Relaxed structures from a DFT study of P on Si's site next to vanadium (V, which isn't a vacancy) on Si's site in SiC (P63mc)

They can include metastable forms and reference structures, such as a clean host or a free molecule. Learned potentials proposed many of the starting structures, and made any amorphous part.

A periodic cell (C200PSi198V, net moment 2 μB), relaxed in HSE06:
400
Lattice="15.3638 0 0 -7.6819 13.3055 0 0 0 20.1123" pbc="T T T"
Si 0 -0.001 -0.002
Si 3.072 0 -0.002
Si 6.146 0 -0.001
Si 9.218 0 -0.001
Si 12.291 0 -0.001
Si 7.682 2.661 -0.002
Si 10.755 2.661 -0.001
Si -3.073 5.322 -0.002
Si 3.073 5.322 -0.002
Si 6.145 5.322 -0.002
Si 9.218 5.322 -0.001
Si -4.61 7.984 -0.001
Si 1.536 7.984 -0.001
Si 4.609 7.984 -0.002
Si 7.682 7.984 -0.001
Si -6.146 10.644 -0.001
Si -3.073 10.645 -0.001
Si 0 10.645 -0.001
Si 3.072 10.645 -0.001
Si 6.146 10.645 0
C 0.001 0 1.885
C 3.072 0 1.885
C 6.146 0.001 1.885
C 9.218 0 1.886
C 12.291 0 1.885
C -1.537 2.661 1.884
C 1.536 2.662 1.882
C 4.61 2.662 1.883
C 7.682 2.661 1.885
C 10.755 2.661 1.885
C -3.073 5.322 1.884
C 0 5.322 1.884
C 3.072 5.322 1.885
C 6.145 5.322 1.884
C 9.218 5.322 1.885
C -4.609 7.984 1.885
C -1.536 7.984 1.884
C 1.536 7.984 1.885
C 4.608 7.983 1.883
C 7.682 7.984 1.886
C -6.145 10.645 1.885
C -3.073 10.645 1.885
C 0 10.645 1.885
C 3.072 10.645 1.885
C 6.146 10.645 1.887
Si 0 1.775 2.511
Si 3.072 1.776 2.509
Si 6.146 1.775 2.513
Si 9.218 1.774 2.514
Si 12.291 1.774 2.514
Si -1.537 4.435 2.512
Si 1.536 4.436 2.513
Si 4.609 4.436 2.513
Si 7.682 4.436 2.513
Si 10.755 4.436 2.514
Si -3.072 7.096 2.511
Si 0 7.097 2.513
Si 3.072 7.097 2.513
Si 6.144 7.096 2.512
Si 9.218 7.096 2.513
Si -4.611 9.758 2.516
Si -1.537 9.757 2.513
Si 1.536 9.758 2.513
Si 4.608 9.757 2.512
Si 7.684 9.759 2.517
Si -6.146 12.416 2.515
Si -3.072 12.419 2.512
Si 0 12.419 2.515
Si 3.073 12.419 2.514
Si 6.146 12.419 2.514
C 0.001 1.777 4.402
C 3.073 1.778 4.4
C 6.145 1.775 4.407
C 9.218 1.775 4.406
C 12.291 1.774 4.406
C -1.536 4.436 4.404
C 1.536 4.435 4.406
C 4.608 4.435 4.405
C 7.682 4.436 4.405
C 10.755 4.435 4.405
C -3.07 7.095 4.401
C 0 7.096 4.405
C 3.071 7.096 4.405
C 6.142 7.095 4.401
C 9.218 7.096 4.403
C -4.61 9.759 4.41
C -1.536 9.757 4.405
C 1.535 9.758 4.405
C 4.607 9.756 4.401
C 7.685 9.759 4.412
C -6.145 12.417 4.409
C -3.072 12.419 4.404
C -0.001 12.42 4.408
C 3.073 12.419 4.407
C 6.146 12.42 4.406
Si 0.001 0.004 5.023
Si 3.073 0.004 5.012
Si 6.144 0.001 5.027
Si 9.219 0.001 5.028
Si 12.292 0 5.029
Si -1.536 2.663 5.025
Si 1.536 2.662 5.025
Si 4.609 2.662 5.024
Si 7.683 2.663 5.026
Si 10.755 2.662 5.027
Si -3.072 5.322 5.025
Si -0.001 5.323 5.026
Si 3.072 5.323 5.026
Si 6.145 5.323 5.025
Si 9.219 5.324 5.028
Si -4.606 7.98 5.023
Si -1.537 7.983 5.027
Si 1.536 7.984 5.026
Si 4.608 7.983 5.026
Si 7.679 7.981 5.024
Si -6.144 10.644 5.047
Si -3.072 10.644 5.026
Si 0 10.644 5.026
Si 3.072 10.644 5.026
Si 6.142 10.643 5.024
C 0.004 0.011 6.907
C 3.076 0.012 6.892
C 6.142 0.003 6.921
C 9.218 0.001 6.915
C 12.293 0 6.916
C -1.536 2.663 6.91
C 1.538 2.66 6.918
C 4.608 2.662 6.916
C 7.682 2.662 6.913
C 10.755 2.661 6.913
C -3.071 5.321 6.91
C 0 5.322 6.913
C 3.072 5.323 6.912
C 6.143 5.32 6.911
C 9.218 5.322 6.914
C -4.602 7.977 6.9
C -1.538 7.985 6.914
C 1.535 7.984 6.912
C 4.607 7.983 6.911
C 7.673 7.977 6.9
C -3.069 10.647 6.911
C 0.001 10.645 6.912
C 3.07 10.644 6.911
C 6.137 10.641 6.901
C -6.142 10.647 6.954
Si 1.546 0.882 7.525
Si 4.602 0.89 7.53
Si 7.683 0.89 7.541
Si 10.756 0.888 7.543
Si 13.83 0.892 7.542
Si -0.001 3.548 7.54
Si 6.147 3.55 7.54
Si 9.22 3.55 7.542
Si 12.292 3.549 7.541
Si 3.073 3.553 7.541
Si -1.538 6.21 7.541
Si 1.535 6.211 7.541
Si 4.609 6.211 7.541
Si 7.679 6.208 7.544
Si 10.758 6.207 7.544
Si 9.218 8.837 7.545
Si -3.078 8.872 7.539
Si -0.001 8.87 7.542
Si 3.072 8.87 7.542
Si 6.146 8.87 7.54
Si -1.532 11.529 7.544
Si 1.537 11.53 7.542
Si 4.606 11.529 7.544
Si 7.655 11.543 7.545
Si -4.588 11.558 7.537
C 7.673 0.89 9.433
C 10.755 0.888 9.434
C 13.833 0.91 9.434
C 0.007 3.538 9.433
C 6.141 3.537 9.432
C 9.218 3.544 9.434
C 12.294 3.546 9.433
C 3.073 3.555 9.435
C -1.536 6.209 9.434
C 1.535 6.21 9.434
C 4.606 6.207 9.434
C 7.665 6.181 9.434
C 10.771 6.185 9.435
C 9.217 8.721 9.385
C -3.085 8.886 9.432
C -0.001 8.87 9.434
C 3.068 8.869 9.434
C 6.142 8.867 9.432
C -1.51 11.532 9.436
C 1.535 11.533 9.433
C 4.581 11.53 9.435
C 7.555 11.596 9.386
C -4.48 11.68 9.408
C 1.599 0.857 9.452
C 4.572 0.892 9.457
P 3.101 0.01 10.045
V 9.212 10.638 9.99
Si 9.218 -0.001 10.054
Si -1.539 2.667 10.058
Si 1.548 2.67 10.062
Si 4.606 2.684 10.065
Si 7.684 2.663 10.056
Si 10.756 2.661 10.055
Si -3.068 5.314 10.057
Si 0.002 5.322 10.055
Si 3.071 5.331 10.057
Si 6.138 5.314 10.057
Si 9.219 5.32 10.053
Si -1.542 7.989 10.054
Si 1.534 7.984 10.055
Si 4.609 7.984 10.054
Si 7.679 7.961 10.051
Si 10.749 7.962 10.052
Si 0.012 10.642 10.058
Si 3.064 10.644 10.057
Si 6.124 10.649 10.052
Si -3.049 10.664 10.06
Si -1.528 13.296 10.062
Si 4.612 13.304 10.053
Si 7.667 13.295 10.059
C 0.001 0.003 11.942
C 3.078 0.005 11.871
C 6.148 0.002 11.941
C 9.219 0.001 11.94
C 12.293 0 11.94
C -1.535 2.663 11.943
C 1.536 2.662 11.941
C 4.611 2.666 11.944
C 7.682 2.662 11.941
C 10.756 2.661 11.941
C -3.07 5.32 11.944
C 0 5.322 11.941
C 3.072 5.323 11.942
C 6.143 5.32 11.943
C 9.218 5.322 11.941
C -4.607 7.979 11.943
C -1.538 7.983 11.941
C 1.535 7.983 11.942
C 4.607 7.982 11.942
C 7.678 7.979 11.943
C -3.07 10.643 11.943
C 0.002 10.643 11.944
C 3.07 10.643 11.943
C 6.141 10.642 11.943
C 9.217 10.638 12.03
Si -0.003 1.773 12.572
Si 3.074 1.787 12.562
Si 6.149 1.777 12.571
Si 9.22 1.775 12.57
Si 12.292 1.773 12.57
Si -1.537 4.436 12.573
Si 1.535 4.44 12.572
Si 4.609 4.442 12.575
Si 7.683 4.438 12.57
Si 10.755 4.436 12.57
Si -3.076 7.095 12.571
Si -0.002 7.097 12.57
Si 3.072 7.099 12.571
Si 6.146 7.097 12.571
Si 9.217 7.099 12.569
Si -4.618 9.756 12.577
Si -1.535 9.756 12.572
Si 1.537 9.756 12.573
Si 4.609 9.757 12.571
Si 7.685 9.757 12.577
Si -6.156 12.398 12.564
Si -3.062 12.409 12.561
Si 0.005 12.416 12.571
Si 3.075 12.417 12.569
Si 6.145 12.413 12.569
C 3.074 1.768 14.45
C -0.001 1.776 14.461
C 6.146 1.775 14.46
C 9.219 1.774 14.461
C 12.291 1.774 14.462
C -1.536 4.435 14.464
C 1.537 4.435 14.462
C 4.608 4.435 14.464
C 7.682 4.435 14.462
C 10.755 4.435 14.463
C -3.071 7.094 14.464
C 0 7.096 14.462
C 3.072 7.096 14.463
C 6.143 7.094 14.464
C 9.218 7.097 14.464
C -4.599 9.75 14.474
C -1.535 9.758 14.463
C 1.536 9.757 14.464
C 4.606 9.757 14.464
C 7.672 9.751 14.475
C -6.138 12.433 14.46
C -3.08 12.422 14.451
C -0.001 12.419 14.462
C 3.073 12.419 14.461
C 6.148 12.418 14.463
Si 0.002 0.002 15.082
Si 3.072 0.001 15.086
Si 6.144 0.001 15.08
Si 9.219 0 15.083
Si 12.293 -0.001 15.083
Si -1.537 2.662 15.084
Si 1.535 2.66 15.08
Si 4.61 2.661 15.08
Si 7.684 2.662 15.083
Si 10.755 2.661 15.083
Si -3.073 5.322 15.084
Si -0.001 5.323 15.084
Si 3.072 5.323 15.085
Si 6.146 5.323 15.085
Si 9.218 5.324 15.083
Si -4.608 7.981 15.087
Si -1.537 7.983 15.084
Si 1.536 7.983 15.084
Si 4.609 7.983 15.084
Si 7.68 7.982 15.087
Si -6.145 10.643 15.071
Si -3.073 10.641 15.083
Si 0 10.644 15.084
Si 3.073 10.644 15.084
Si 6.144 10.642 15.087
C 0 0 16.969
C 3.075 0.001 16.97
C 6.144 0 16.966
C 9.218 0 16.969
C 12.291 0 16.97
C -1.536 2.661 16.969
C 1.538 2.66 16.966
C 4.608 2.66 16.966
C 7.682 2.661 16.969
C 10.755 2.661 16.969
C -3.073 5.322 16.97
C 0 5.322 16.969
C 3.072 5.322 16.97
C 6.145 5.322 16.97
C 9.218 5.322 16.97
C -4.609 7.981 16.973
C -1.536 7.984 16.97
C 1.536 7.983 16.97
C 4.609 7.983 16.971
C 7.681 7.981 16.974
C -6.146 10.646 16.964
C -3.071 10.647 16.97
C 0 10.645 16.97
C 3.072 10.645 16.97
C 6.143 10.645 16.973
Si 1.536 0.886 17.597
Si 4.61 0.887 17.598
Si 7.682 0.887 17.596
Si 10.755 0.887 17.598
Si 13.827 0.886 17.598
Si 0 3.548 17.596
Si 3.073 3.548 17.597
Si 6.145 3.548 17.597
Si 9.218 3.548 17.598
Si 12.291 3.548 17.598
Si -1.537 6.209 17.598
Si 1.536 6.21 17.598
Si 4.609 6.21 17.598
Si 7.682 6.209 17.6
Si 10.754 6.209 17.6
Si -3.073 8.871 17.598
Si 0 8.871 17.598
Si 3.073 8.871 17.598
Si 6.146 8.871 17.599
Si 9.218 8.871 17.597
Si -4.61 11.531 17.596
Si -1.536 11.532 17.599
Si 1.536 11.532 17.598
Si 4.609 11.532 17.6
Si 7.682 11.531 17.597
C 1.537 0.887 19.489
C 4.609 0.887 19.49
C 7.682 0.887 19.489
C 10.754 0.887 19.49
C 13.827 0.887 19.49
C 0 3.548 19.488
C 3.073 3.548 19.488
C 6.145 3.548 19.488
C 9.218 3.548 19.49
C 12.291 3.548 19.49
C -1.536 6.209 19.49
C 1.536 6.209 19.49
C 4.609 6.209 19.49
C 7.682 6.209 19.492
C 10.754 6.209 19.491
C -3.073 8.871 19.49
C 0 8.871 19.49
C 3.072 8.871 19.49
C 6.145 8.871 19.491
C 9.218 8.871 19.49
C -4.609 11.532 19.489
C -1.536 11.532 19.491
C 1.536 11.532 19.49
C 4.609 11.532 19.492
C 7.682 11.532 19.49
Si -1.537 2.661 20.11
Si 1.536 2.662 20.109
Si 4.61 2.661 20.11
Si 0 5.322 20.11
Si -1.536 7.984 20.11

A periodic cell (C200PSi198V, charge +2), relaxed in DD-r2SCAN (15.1% exact exchange):
400
Lattice="15.3472 0 0 -7.6736 13.291 0 0 0 20.0951" pbc="T T T"
Si 9.208 0 -0.001
Si 12.278 0 -0.002
Si -1.535 2.658 -0.001
Si 1.535 2.658 -0.002
Si 4.604 2.658 -0.002
Si 7.673 2.658 -0.001
Si 10.743 2.658 -0.001
Si -3.069 5.317 -0.001
Si 0 5.317 0
Si 3.069 5.317 -0.001
Si 6.138 5.317 -0.001
Si 9.208 5.317 -0.001
Si -1.535 7.975 -0.001
Si 1.534 7.975 0
Si 4.604 7.975 0
Si 0 10.633 -0.001
Si 3.069 10.633 0
C 0 0 1.884
C 3.069 0 1.883
C 6.138 0 1.883
C 9.208 0 1.884
C 12.278 0 1.884
C -1.535 2.658 1.884
C 1.535 2.657 1.885
C 4.604 2.658 1.884
C 7.673 2.658 1.884
C 10.743 2.658 1.884
C -3.07 5.316 1.884
C 0 5.316 1.885
C 3.069 5.316 1.885
C 6.139 5.317 1.884
C 9.208 5.317 1.884
C -4.605 7.974 1.883
C -1.536 7.975 1.885
C 1.534 7.975 1.885
C 4.604 7.975 1.885
C 7.674 7.974 1.883
C -6.139 10.633 1.883
C -3.07 10.633 1.883
C -0.001 10.633 1.884
C 3.069 10.633 1.885
C 6.139 10.633 1.884
Si -0.001 1.772 2.509
Si 3.07 1.772 2.508
Si 6.139 1.773 2.508
Si 9.208 1.772 2.51
Si 12.277 1.772 2.51
Si -1.535 4.43 2.51
Si 1.534 4.431 2.509
Si 4.604 4.431 2.509
Si 7.674 4.43 2.509
Si 10.743 4.43 2.51
Si -3.07 7.088 2.51
Si 0 7.089 2.51
Si 3.069 7.089 2.51
Si 6.139 7.089 2.51
Si 9.208 7.088 2.509
Si -4.604 9.745 2.506
Si -1.534 9.746 2.509
Si 1.535 9.747 2.51
Si 4.604 9.747 2.51
Si 7.672 9.746 2.506
Si -6.139 12.405 2.505
Si -3.069 12.405 2.506
Si 0.001 12.405 2.509
Si 3.069 12.405 2.51
Si 6.138 12.405 2.508
C 0 1.771 4.405
C 3.07 1.77 4.406
C 6.139 1.772 4.402
C 9.208 1.772 4.402
C 12.278 1.772 4.403
C -1.535 4.43 4.404
C 1.535 4.43 4.403
C 4.604 4.431 4.403
C 7.673 4.43 4.402
C 10.743 4.43 4.402
C -3.071 7.089 4.405
C 0 7.089 4.403
C 3.069 7.089 4.403
C 6.139 7.089 4.404
C 9.208 7.089 4.403
C -4.604 9.746 4.401
C -1.535 9.747 4.404
C 1.534 9.747 4.403
C 4.605 9.748 4.405
C 7.672 9.746 4.401
C -6.139 12.405 4.403
C -3.069 12.404 4.404
C 0 12.405 4.403
C 3.07 12.405 4.402
C 6.139 12.405 4.404
Si 6.142 0.001 5.014
Si 9.209 0.001 5.019
Si 12.276 0.001 5.019
Si 15.345 -0.001 5.014
Si 1.534 2.66 5.015
Si 4.606 2.661 5.014
Si 7.675 2.659 5.019
Si 10.743 2.658 5.019
Si 13.81 2.659 5.02
Si -0.001 5.317 5.02
Si 3.069 5.318 5.019
Si 6.14 5.317 5.019
Si 9.208 5.315 5.019
Si 12.277 5.315 5.02
Si -1.535 7.973 5.019
Si 1.534 7.975 5.02
Si 4.603 7.975 5.02
Si 7.673 7.973 5.017
Si 10.742 7.972 5.018
Si -3.069 10.631 5.014
Si 0.001 10.633 5.019
Si 3.069 10.634 5.02
Si 6.138 10.633 5.018
Si 9.207 10.629 5.001
Si -4.603 13.289 5.009
C 6.14 -0.001 6.908
C 9.209 0 6.907
C 12.279 -0.001 6.907
C -1.534 2.656 6.91
C 1.536 2.66 6.909
C 4.604 2.661 6.909
C 7.674 2.659 6.908
C 10.743 2.658 6.907
C -3.071 5.317 6.909
C 0 5.316 6.907
C 3.069 5.318 6.907
C 6.139 5.318 6.908
C 9.208 5.316 6.907
C -1.535 7.974 6.908
C 1.534 7.976 6.907
C 4.603 7.976 6.908
C 7.674 7.976 6.913
C 10.739 7.977 6.915
C -3.071 10.631 6.913
C -0.002 10.634 6.909
C 3.07 10.634 6.909
C 6.142 10.633 6.914
C 9.205 10.629 6.898
C -4.603 13.284 6.925
C 7.675 13.285 6.917
Si 1.53 0.895 7.508
Si 4.616 0.894 7.506
Si 7.679 0.888 7.532
Si 10.743 0.887 7.533
Si 13.807 0.886 7.531
Si -0.004 3.548 7.532
Si 6.144 3.548 7.531
Si 9.21 3.544 7.533
Si 12.276 3.544 7.534
Si 3.07 3.552 7.531
Si -1.535 6.201 7.533
Si 1.533 6.205 7.534
Si 4.604 6.204 7.533
Si 7.675 6.2 7.531
Si 10.741 6.199 7.532
Si -3.066 8.853 7.531
Si 0 8.86 7.533
Si 3.068 8.861 7.534
Si 6.134 8.857 7.533
Si 9.205 8.862 7.517
Si -4.612 11.498 7.499
Si -1.532 11.518 7.53
Si 1.536 11.52 7.533
Si 4.602 11.52 7.532
Si 7.678 11.509 7.516
C 1.505 0.912 9.423
C 4.637 0.91 9.418
C 7.677 0.887 9.425
C 10.745 0.886 9.425
C 13.818 0.873 9.425
C -0.003 3.548 9.426
C 9.209 3.546 9.425
C 12.278 3.543 9.426
C 3.07 3.554 9.425
C 6.145 3.552 9.425
C -1.537 6.201 9.425
C 1.533 6.206 9.426
C 4.605 6.205 9.426
C 7.681 6.211 9.424
C 10.735 6.211 9.425
C -3.068 8.853 9.426
C -0.002 8.861 9.426
C 3.068 8.862 9.426
C 6.135 8.857 9.427
C 9.199 8.909 9.447
C -4.671 11.423 9.436
C -1.548 11.519 9.425
C 1.535 11.52 9.426
C 4.616 11.519 9.426
C 7.724 11.48 9.447
V 3.07 0.008 10
Si 10.743 2.658 10.049
Si -3.07 5.317 10.049
Si 1.534 7.977 10.049
Si 0.005 10.628 10.05
Si 3.07 10.63 10.049
Si -1.536 2.659 10.05
Si 1.535 2.702 10.062
Si 4.607 2.699 10.061
Si 7.679 2.662 10.051
Si -0.001 5.324 10.05
Si 3.068 5.331 10.05
Si 6.139 5.327 10.051
Si 9.209 5.314 10.05
Si -4.591 7.969 10.058
Si -1.525 7.967 10.051
Si 4.595 7.973 10.05
Si 7.65 7.968 10.06
Si -3.046 10.602 10.065
Si 6.123 10.612 10.059
P 9.187 10.607 10.056
Si -1.507 13.279 10.062
Si 1.541 13.289 10.051
Si 4.599 13.288 10.052
Si 7.66 13.284 10.07
C 3.071 0.004 11.914
C 6.145 0.002 11.933
C 9.21 0.001 11.932
C 12.276 0 11.932
C 15.341 0 11.933
C -1.536 2.658 11.93
C 1.532 2.666 11.933
C 4.608 2.666 11.933
C 7.674 2.659 11.931
C 10.743 2.658 11.931
C -0.002 5.319 11.932
C 3.069 5.32 11.932
C 6.14 5.319 11.932
C 9.208 5.316 11.931
C 12.276 5.316 11.93
C -1.535 7.974 11.932
C 1.534 7.976 11.932
C 4.602 7.975 11.932
C 7.671 7.971 11.932
C 10.742 7.972 11.931
C -3.068 10.629 11.932
C -0.001 10.634 11.931
C 3.069 10.634 11.931
C 6.136 10.632 11.932
C 9.204 10.625 11.866
Si -6.16 12.409 12.548
Si -0.006 1.782 12.567
Si 3.07 1.808 12.562
Si 6.146 1.778 12.566
Si 9.21 1.773 12.565
Si 12.275 1.773 12.565
Si -1.536 4.432 12.563
Si 1.532 4.444 12.569
Si 4.605 4.443 12.568
Si 7.674 4.431 12.565
Si 10.743 4.429 12.564
Si -3.064 7.083 12.566
Si 0.002 7.089 12.566
Si 3.067 7.092 12.566
Si 6.131 7.086 12.568
Si 9.207 7.081 12.566
Si -4.59 9.731 12.558
Si -1.523 9.739 12.569
Si 1.536 9.746 12.564
Si 4.595 9.744 12.567
Si 7.65 9.731 12.56
Si -3.042 12.396 12.56
Si 0.011 12.403 12.568
Si 3.068 12.405 12.566
Si 6.125 12.404 12.569
C 0 1.772 14.448
C 3.069 1.771 14.442
C 6.139 1.773 14.449
C -1.535 4.431 14.45
C -3.07 7.089 14.45
C 9.207 7.088 14.449
C -4.611 9.749 14.436
C 7.678 9.75 14.438
C -6.137 12.398 14.427
C -3.07 12.406 14.44
C 6.137 12.405 14.449
C 9.208 1.772 14.451
C 12.277 1.772 14.45
C 1.534 4.432 14.452
C 4.604 4.432 14.451
C 7.673 4.431 14.451
C 10.743 4.43 14.45
C 0 7.089 14.451
C 3.069 7.09 14.452
C 6.138 7.09 14.451
C -1.535 9.747 14.45
C 1.534 9.747 14.45
C 4.604 9.747 14.451
C 0.001 12.405 14.451
C 3.069 12.405 14.451
Si 3.071 0 15.067
Si 6.143 0.003 15.074
Si 9.209 0.001 15.076
Si 12.274 0.002 15.076
Si 15.343 0.001 15.069
Si 1.532 2.662 15.074
Si 4.607 2.661 15.074
Si 7.676 2.66 15.075
Si 10.742 2.659 15.075
Si 13.809 2.66 15.075
Si -3.07 5.315 15.075
Si -0.002 5.318 15.076
Si 3.069 5.319 15.077
Si 6.14 5.317 15.077
Si 9.208 5.314 15.075
Si -1.534 7.973 15.076
Si 1.534 7.975 15.076
Si 4.602 7.975 15.077
Si 7.674 7.972 15.073
Si 10.742 7.971 15.072
Si -3.069 10.631 15.07
Si 0.002 10.633 15.077
Si 3.068 10.634 15.076
Si 6.136 10.633 15.074
Si 9.208 10.63 15.072
C 3.068 -0.001 16.946
C -6.139 10.634 16.949
C -3.071 10.633 16.949
C -7.671 13.29 16.949
C 6.137 0 16.952
C 9.208 0 16.956
C 12.278 0 16.955
C -1.534 2.658 16.955
C 1.535 2.658 16.953
C 4.603 2.658 16.953
C 7.673 2.658 16.955
C 10.743 2.658 16.956
C -3.069 5.317 16.955
C 0 5.317 16.956
C 3.069 5.317 16.957
C 6.138 5.317 16.956
C 9.208 5.317 16.955
C -4.605 7.977 16.951
C -1.535 7.975 16.956
C 1.534 7.975 16.957
C 4.604 7.975 16.956
C 7.673 7.977 16.952
C 0 10.633 16.956
C 3.069 10.633 16.956
C 6.14 10.632 16.952
Si 1.535 0.887 17.582
Si 4.604 0.886 17.582
Si 7.674 0.886 17.585
Si 10.743 0.887 17.586
Si 13.812 0.886 17.583
Si -0.001 3.545 17.585
Si 3.069 3.546 17.585
Si 6.139 3.545 17.585
Si 9.208 3.544 17.586
Si 12.277 3.544 17.586
Si -1.535 6.202 17.586
Si 1.534 6.203 17.587
Si 4.604 6.203 17.587
Si 7.673 6.203 17.585
Si 10.743 6.202 17.584
Si -3.069 8.86 17.583
Si 0 8.861 17.586
Si 3.069 8.861 17.587
Si 6.138 8.86 17.585
Si 9.208 8.86 17.583
Si -4.604 11.519 17.581
Si -1.535 11.519 17.583
Si 1.535 11.519 17.586
Si 4.603 11.519 17.585
Si 7.673 11.519 17.583
C 1.535 0.886 19.471
C 4.603 0.886 19.471
C 7.673 0.886 19.473
C 10.743 0.886 19.474
C 13.813 0.886 19.472
C 0 3.544 19.474
C 3.069 3.544 19.474
C 6.138 3.544 19.474
C 9.208 3.544 19.474
C 12.278 3.544 19.474
C -1.535 6.203 19.475
C 1.534 6.203 19.475
C 4.604 6.203 19.475
C 7.673 6.203 19.473
C 10.743 6.203 19.473
C -3.07 8.861 19.472
C -0.001 8.861 19.475
C 3.069 8.861 19.475
C 6.139 8.861 19.473
C 9.208 8.861 19.471
C -4.605 11.519 19.47
C -1.536 11.519 19.472
C 1.534 11.519 19.475
C 4.604 11.519 19.473
C 7.674 11.519 19.471
Si 0 0 20.092
Si 3.069 0 20.091
Si 6.138 0 20.092
Si -4.604 7.975 20.092
Si 7.673 7.975 20.093
Si -6.139 10.633 20.091
Si -3.069 10.633 20.092
Si 6.138 10.633 20.093
